DFT results

Within r2SCAN+U+rVV10, MgCo(OH)2Cl2 (P3m1) is found to have an onset of opposite-spin states below the top of the valence band of 0.27 eV and a conduction band edge splitting ΔEc between spin channels of 0.79 eV.

Ca2CoAuN (P4/mmm) was studied in r2SCAN meta-GGA, where its resistivity × MFP, worst axis equals 19.2 ×10⁻¹⁶ Ω m².

LiCe2ScS5 (Cmc2_1) was studied in r2SCAN meta-GGA, where its formation energy relative to the convex hull equals 51 meV atom⁻¹, its E_coh per atom equals 5.34 eV per atom and its D_calc equals 4.33 g cm⁻³.

Within r2SCAN+rVV10, CeAmSe3 (Cmcm) is found to have a mean atomic volume of 27.8 A^3/atom.

Within r2SCAN meta-GGA, Ag3Zr2F14 (P-1) is found to have an elastic stiffness C24 of -5.8 GPa, an elastic stiffness C25 of -2.3 GPa, an elastic stiffness C26 of -19.3 GPa, an elastic stiffness C34 of -13.3 GPa, an elastic stiffness C35 of -15.7 GPa and an elastic stiffness C36 of -1.5 GPa.

Within r2SCAN+rVV10, C16H16N2O2S (P-1) is found to have a formation energy relative to the convex hull of 184 meV atom⁻¹, an E_coh per atom of 4.98 eV per atom and a D_calc of 1.43 g cm⁻³.

Within r2SCAN meta-GGA, Nb5SiB2 (I4/mcm) is found to have a modulus of rigidity (G) of 157 GPa, a Young's modulus of elasticity of 384 GPa, a lateral contraction ratio ν of 0.22, a D_calc of 7.52 g cm⁻³, a bulk modulus under hydrostatic loading of 227 GPa and a universal elastic anisotropy index of 0.03.

Within r2SCAN+rVV10, KGaTe3 (P1) is found to have an energy separation between the two highest valence bands of 0.19 eV.

ScO2 (C2/m) was studied in r2SCAN shifted to the HSE06 gap, where its RI at 589 nm (along b) equals 1.98, its n (λ = 589 nm, E at 28° to c) equals 2.00 and its refractive index for 589 nm light polarised at an angle of 22° to the a-axis equals 2.17.

Within r2SCAN meta-GGA, Mg3MoH6 (R-3) is found to have a hole eff. mass (ab plane) of 16 mₑ and an effective hole mass along the crystallographic c axis of 0.32 mₑ.

AgCu2InF8 (I-4) was studied in r2SCAN meta-GGA, where its linear pressure coefficient of Eg equals -3.8 meV/GPa, its calculated hydrostatic deformation potential of the gap (dE_g/dlnV) equals 0.32 eV, its calculated volume deformation potential of the minimum direct band gap equals 0.25 eV, its logarithmic volume derivative of the magnetic moment equals -0.02 and its bulk modulus under hydrostatic loading equals 82.9 GPa.

Within r2SCAN meta-GGA, Zr2Mo3Co (P6_3/mmc) is found to have an ωp of 2.92 eV, a vF,rms of 2.61 ×10⁵ m/s, a product of electrical resistivity ρ and carrier mean free path λ of 16.1 ×10⁻¹⁶ Ω m², a plasma frequency along the direction where it is lowest of 2.37 eV, a maximum Drude plasma frequency of 3.15 eV and a best-axis ρλ of 13.9 ×10⁻¹⁶ Ω m².